Formula & Space group & Case & Functional & Result & experiment \\
\hline
intermetallic TiTaCo$_4$Pt$_2$ & Pmm2 & - & PBEsol & average DOS within approximately ±0.2 eV of the Fermi level 0.733 states/eV per atom; spin polarization near the Fermi level -46.70 %; maximum atom-resolved spin moment 1.066 μ_B; MAE (positive for easy axis) -0.141 meV per atom; magnetocrystalline anisotropy energy per unit volume (positive values favor an easy axis) -1.775 MJ/m³; orbital moment of the most magnetic element 0.024 μ_B & - \\
intermetallic Nb$_4$Au & Fmmm & -2.4% strain applied along the [001] axis & r2SCAN & average DOS within approximately ±0.2 eV of the Fermi level 0.915 states/eV per atom; energy difference ΔE with respect to the unstrained lattice 4.740 meV per atom; stress along the uniaxial loading direction (positive for tension) -3.508 GPa & - \\
PuOs2Sn2 & I4/mmm & - & optB86b-vdW & average DOS within approximately ±0.2 eV of the Fermi level 1.984 states/eV per atom; spin polarization near the Fermi level 63.73 %; maximum atom-resolved spin moment 5.235 μ_B & - \\
LaCo & P63/mmc & - & optB88-vdW & average DOS within approximately ±0.2 eV of the Fermi level 0.723 states/eV per atom; avg. Fermi velocity v$_F$ 3.577 10⁵ m/s; spin polarization near the Fermi level -1.12 %; maximum atom-resolved spin moment 0.583 μ_B & - \\
TaCo4Al5 & P4/mmm & +0.5% biaxial strain in the (001) plane & r²SCAN+rVV10 & average DOS within approximately ±0.2 eV of the Fermi level 0.414 states/eV per atom; energy difference ΔE with respect to the unstrained lattice 0.698 meV per atom; average in-plane stress (tensile positive) 1.695 GPa & - \\
MoPt$_3$Si$_2$ (molybdenum platinum silicide) & P4/mmm & - & r²SCAN+rVV10 & average DOS within approximately ±0.2 eV of the Fermi level 0.612 states/eV per atom & - \\
zinc blende MnTe & - & under biaxial strain of +1.5% in the (111) plane & PBEsol & average DOS within approximately ±0.2 eV of the Fermi level 0.593 states/eV per atom; avg. Fermi velocity v$_F$ 1.822 10⁵ m/s; spin polarization near the Fermi level -60.99 %; maximum atom-resolved spin moment 4.281 μ_B; MAE (positive for easy axis) -0.039 meV per atom; magnetocrystalline anisotropy energy per unit volume (positive values favor an easy axis) -0.201 MJ/m³ & unstrained MnTe (NiAs type, P63/mmc): ordered moment = 5 μB (for Mn) \\
MoB$_3$ (molybdenum boride) & R-3m & - & HSE06 & average DOS within approximately ±0.2 eV of the Fermi level 0.213 states/eV per atom & - \\
NbS$_2$ (niobium sulfide) & - & freestanding sheet, +2% in-plane uniaxial strain perpendicular to the shortest lattice vector & rVV10 & average DOS within approximately ±0.2 eV of the Fermi level 0.680 states/eV per atom; energy difference ΔE with respect to the unstrained lattice 2.978 meV per atom; uniaxial stress as force per unit width (positive for tension) 1.485 N/m & - \\
Ni5GaSe2 & I4/mmm & -1% biaxial strain in the (001) plane & HSE06 & average DOS within approximately ±0.2 eV of the Fermi level 0.267 states/eV per atom & - \\
intermetallic Mg$_2$Cu & Fm-3m & - & r2SCAN & average DOS within approximately ±0.2 eV of the Fermi level 0.448 states/eV per atom; avg. Fermi velocity v$_F$ 9.895 10⁵ m/s; energy relative to the P-3m1 phase -19.30 meV per atom & - \\
Ge1 Pd1 Pt3 Si3 & R3 & cell parameters taken from PdNi$_3$GeSi$_3$ & PBEsol & average DOS within approximately ±0.2 eV of the Fermi level 0.344 states/eV per atom & - \\